Computed values

[PET-OMat-S (machine-learned potential)] SrCaCd2 (Amm2): lowest ω_opt(Γ) (< 0 if imaginary) = 60.05 cm⁻¹
[PBEsol] Pb4Se3Te (Pmmm): lowest ω_opt(Γ) (< 0 if imaginary) = 16.83 cm⁻¹
[PBEsol] CaAuZn2Si (I4mm), under uniaxial strain of -3.6% in the [100] direction: lowest ω_opt(Γ) (< 0 if imaginary) = 89.50 cm⁻¹
[PET-OMat-S (machine-learned potential)] Ga3Al3P4As2 (P3m1): lowest ω_opt(Γ) (< 0 if imaginary) = 48.39 cm⁻¹, average lattice thermal conductivity at 300 K = 32.88 W/(m·K), κL perpendicular to c at 300 K = 37.64 W/(m·K), lattice contribution to the c-axis thermal conductivity at 300 K = 23.37 W/(m·K), Tr(κL)/3 at 300 K with zero isotopic mass variance = 33.54 W/(m·K)
[PBEsol] CsRb2NaF4 (Imm2): lowest ω_opt(Γ) (< 0 if imaginary) = 16.43 cm⁻¹, average ε∞ = 2.184, mean long-wavelength refractive index = 1.478
[r2SCAN] SiGe (P3m1), ε_biax = +3% in the (0001) plane: lowest ω_opt(Γ) (< 0 if imaginary) = 61.53 cm⁻¹
[PBEsol] AlNbO4 (I41md): lowest ω_opt(Γ) (< 0 if imaginary) = 64.92 cm⁻¹, average ε∞ = 5.253, mean long-wavelength refractive index = 2.292, ne − no = -0.001
[SevenNet-0 (machine-learned potential)] K2Cd2F4BrCl (I4mm): lowest ω_opt(Γ) (< 0 if imaginary) = 48.71 cm⁻¹
[HSE06] L21 FeCo2Ga, ε_biax = +0.8% in the (001) plane: lowest ω_opt(Γ) (< 0 if imaginary) = 186.0 cm⁻¹
[PET-MAD-S 1.6 (machine-learned potential)] AuLi (I4_1/amd): lowest ω_opt(Γ) (< 0 if imaginary) = 77.62 cm⁻¹
[PBEsol] Ta2Zr3 (Fmmm), lattice parameters set to Ta2Nb3 values: lowest ω_opt(Γ) (< 0 if imaginary) = 27.64 cm⁻¹
[HSE06] BeAgAuGeS4 (I-4): lowest ω_opt(Γ) (< 0 if imaginary) = -38.47 cm⁻¹
[PBEsol] Ca2PtGaO6 (R-3), at p = 12 GPa: lowest ω_opt(Γ) (< 0 if imaginary) = 73.31 cm⁻¹
[LDA] Cd2HgS2Te (Imm2), -1.5% biaxial strain in the (010) plane: lowest ω_opt(Γ) (< 0 if imaginary) = 28.74 cm⁻¹
[r2SCAN] LaYSc2Au4Al4 (C2/m), on the lattice of LaYSc2Au4Ga4: lowest ω_opt(Γ) (< 0 if imaginary) = 62.46 cm⁻¹
[PBEsol] In3P2Sb (P3m1): lowest ω_opt(Γ) (< 0 if imaginary) = 34.05 cm⁻¹, average lattice thermal conductivity at 300 K = 10.75 W/(m·K), κL perpendicular to c at 300 K = 11.84 W/(m·K), lattice contribution to the c-axis thermal conductivity at 300 K = 8.569 W/(m·K), Tr(κL)/3 at 300 K with zero isotopic mass variance = 10.79 W/(m·K)
[Stillinger-Weber (force field)] Cd3ZnSe3Te (Cm), at p = 1.5 GPa: lowest ω_opt(Γ) (< 0 if imaginary) = 65.78 cm⁻¹
[r2SCAN] SrNi2F6 (P-31m): lowest ω_opt(Γ) (< 0 if imaginary) = 103.3 cm⁻¹
[PBEsol] Mg2SnSiN4 (I-4): lowest ω_opt(Γ) (< 0 if imaginary) = 225.8 cm⁻¹, average ε∞ = 5.276, mean long-wavelength refractive index = 2.297, ne − no = 0.090
[GAM] In4Al2PSb5 (P3m1), ε_biax = +3% in the (0001) plane: lowest ω_opt(Γ) (< 0 if imaginary) = 20.10 cm⁻¹
[PBEsol] LaAg2Al2 (I4/mmm), +3% [110] uniaxial strain, lateral dimensions fixed: lowest ω_opt(Γ) (< 0 if imaginary) = 46.90 cm⁻¹
[PET-MAD-S 1.6 (machine-learned potential)] Ge2BiSbS5 (Cm), lattice parameters set to Ge2BiSbSe5 values: lowest ω_opt(Γ) (< 0 if imaginary) = -136.8 cm⁻¹
[LDA] NaScOsH6 (F-43m), at p = 8 GPa: lowest ω_opt(Γ) (< 0 if imaginary) = 220.6 cm⁻¹
[HSE06] CaNi3 (R-3m): lowest ω_opt(Γ) (< 0 if imaginary) = -49.39 cm⁻¹
[HSE03] rock-salt TiC (Fm-3m), under uniaxial strain of -0.75% in the [001] direction: lowest ω_opt(Γ) (< 0 if imaginary) = 527.2 cm⁻¹
[r2SCAN] LuInV2O8 (I-4): lowest ω_opt(Γ) (< 0 if imaginary) = 122.6 cm⁻¹
[PBEsol] half-Heusler LiZnAs (F-43m): lowest ω_opt(Γ) (< 0 if imaginary) = 183.2 cm⁻¹, average lattice thermal conductivity at 300 K = 6.476 W/(m·K), Tr(κL)/3 at 300 K with zero isotopic mass variance = 6.637 W/(m·K)
[r2SCAN] CdZn3Se4 (R3m), ε_biax = -2.4% in the (11-20) plane: lowest ω_opt(Γ) (< 0 if imaginary) = 30.74 cm⁻¹
[optB88-vdW] CaYSeS (R3m): lowest ω_opt(Γ) (< 0 if imaginary) = 152.1 cm⁻¹
[HSE06] MgZn4SeTe4 (R3m): lowest ω_opt(Γ) (< 0 if imaginary) = 28.11 cm⁻¹
[PET-OMat-S (machine-learned potential)] BaRu2C2 (I4/mmm), lattice parameters set to BaFe2C2 values: lowest ω_opt(Γ) (< 0 if imaginary) = 93.80 cm⁻¹
[LDA] MgSc2Sn (P4/mmm): lowest ω_opt(Γ) (< 0 if imaginary) = 145.5 cm⁻¹